According to HSE06-D3(BJ)//r2SCAN+rVV10, the reaction OH* + OctSH → C8H17S* + H2O (OctSH = 1-octanethiol) on methyl-terminated amorphous SiO₂ with residual OH (2.8 Si-CH₃ and 1.4 OH per nm²), a model of SiOCH (2.90 nm² cell) (remark: r2SCAN+rVV10 missed its lab check on barriers; one patch of a glass that a learned potential made; the slab may have a lower form) has an activation barrier (from the adsorbed state) of 1.60 eV and a transition-state energy (relative to the separated reactants) of 0.58 eV.

According to RPBE//r2SCAN+rVV10, the etch step Br2(g) → Br (held as an anion, near the surface but with no covalent bond to it) + Br (on its neighbour Si and the site's own Si), with the surface's Si-Si (the named bond) parted (the first reaction of Br2 near the Si-Si back bond of (*Si)2SiBr2; once the site has reacted with 1 Br2) on Si(100)-(2×1), with one Br on each dimer atom (1.18 nm² cell) (remark: r2SCAN+rVV10 missed its lab check on barriers; another bond may react more easily; includes the strain of a crowded layer; one ligand starts as a bridge to another atom) has an activation barrier (from the adsorbed state) of 2.19 eV, a transition-state energy (relative to the separated reactants) of 2.25 eV, a reverse barrier of 0.26 eV and an overall barrier (largest rise from any state to a later one) of 2.25 eV.

According to r2SCAN+rVV10, the reaction Si-O + H2O → Si-OH + H-O of one molecule with one Si-O bond in amorphous Si2N2O (mean over 3 typical bonds) (remark: barely checked against measurements; a learned potential made the glass; probably about 0.2 eV too low, to judge by coupled cluster on molecules; at some sites the attacked bond doesn't fully break; at some sites it includes the molecule's move from another atom, where it may react more easily) has an activation barrier (from the molecule's lowest state beside the bond) of 2.41 eV.

According to ωB97M-V//r2SCAN+rVV10, the reaction MoO2Br* + H2 → MoHO2* + HBr on amorphous Si₃N₄ slab with NH₂ and NH densities of 4.3 and 4.3 nm⁻² bearing the N-MoO₂Br* species left when MoO₂Br₂ reacts with N-H* and gives off HBr (1.16 nm² cell) (remark: not checked against measurements; its edge-sharing tetrahedra may be unusually reactive; one patch of a glass that a learned potential made; the precursor's own reaction is doubtful; the slab has a lower form) has an activation barrier (from the adsorbed state) of 1.14 eV, a transition-state energy (relative to the separated reactants) of 1.02 eV and a reaction energy (from the separated reactants to the separated products) of 1.26 eV.

At the RPBE//r2SCAN+rVV10 level, the reaction Zn(CH3)2(g) → ZnCH3* + CH3* (dissociative adsorption) at the two atoms of one dimer (bare As and bare As) on clean GaAs(001)-β2(2×4) (the dimer is a top one, 2.55 nm² cell) (remark: r2SCAN+rVV10 missed its lab check on barriers; a lower path may exist) shows an activation barrier (from the adsorbed state) of 1.39 eV, a transition-state energy (relative to the separated reactants) of 1.70 eV, a reverse barrier of 1.44 eV and an overall barrier (largest rise from any state to a later one) of 1.70 eV.

At the r2SCAN+rVV10 level, the reaction Si2H5* → SiH2* + SiH3* (decomposition of an adsorbed fragment; the group's SiH3 moves to a surface Ge atom that is three or more bonds from its site, and its Si atom bonds to a surface Ge atom that is two bonds from its site) at the two atoms of one dimer (Ge-Si2H5 and Ge-H) on otherwise clean Si(001)-2×1, with its top layer of Ge (2.36 nm² cell) (remark: this method missed its lab check on barriers; a lower path may exist; a state with two lone dangling bonds may have a lower, spin-polarized form) shows an activation barrier of 2.24 eV and a reverse barrier of 2.13 eV.

According to HSE06-D3(BJ)//r2SCAN+rVV10, the reaction H2(g) + CH3* → H* + CH4(g) (exchange with a surface group; the molecule's H atom bonds to the surface group's C atom, and the rest of the molecule stays on the surface) at a surface Ga atom on otherwise clean (101̄0)-oriented GaN surface (a neighbouring N bears H, 1.32 nm² cell) (remark: not checked against measurements) has an activation barrier (from the adsorbed state) of 1.16 eV, a transition-state energy (relative to the separated reactants) of 0.98 eV, a reverse barrier (from the adsorbed products) of 0.92 eV and an overall barrier (largest rise from any state to a later one, desorption included) of 1.16 eV.

At the HSE06-D3(BJ)//r2SCAN+rVV10 level, the reaction Ru(PhEt)(Et-chd·H)* + H2 → RuH(PhEt)* + Et-chd·H2 on amorphous Al2O3 with 7.2 OH per nm², carrying the product of O-H* + Ru(PhEt)(Et-chd) → O-Ru(PhEt)(Et-chd·H)* (1.11 nm² cell) (remark: not checked against measurements; a higher saddle may lie on the way; a lower path may exist; its electronic state is in doubt; one patch of a glass that a learned potential made; the slab has a lower form) shows an activation barrier (from the adsorbed state) of 1.52 eV and a transition-state energy (relative to the separated reactants) of 1.39 eV.

At the RPBE//r2SCAN+rVV10 level, the etch step *Ga + *OH + HF(g) + HF(g) → *Ga-F + HF(g) + H2O(g) (HF turning OH into H2O, with a second HF as the proton's relay, with its F going to Ga) on OH-terminated a-InGaZnO₄, 6.9 OH/nm² (1.16 nm² cell) (remark: not checked against measurements; a barrierless path may exist; a higher saddle may lie on the way; one patch of a glass that a learned potential made; the saddle covers only a later part of the step; the surface is metastable, as it has a lower form) shows an activation barrier (from the start of the path) of 0.08 eV, a transition-state energy (relative to the separated reactants) of -0.77 eV and an overall barrier (largest rise from any state to a later one, desorption included) of 0.33 eV.

According to RPBE//r2SCAN+rVV10, the reaction imidazole → N2C3H3* + H* (by N-H scission) on bare W(110) slab (1.13 nm² cell) (remark: r2SCAN+rVV10 missed its lab check on barriers) has an activation barrier (from the adsorbed state) of 1.01 eV and a transition-state energy (relative to the separated reactants) of -0.03 eV.

At the r2SCAN+rVV10 level, the reaction BCl3(g) → BCl2* + Cl* (dissociative adsorption; the two halves go to neighbouring atoms of two dimers in one row) at whichever two nearby dimer atoms give the lowest path (bare Ge and bare Ge) on clean germanium (001) surface with a 2×1 reconstruction (2.56 nm² cell) (remark: this method missed its lab check on barriers; no saddle was found; the barrier from the intact adsorbed state is unknown) shows an activation barrier (from the start of the path) of 0.00 eV.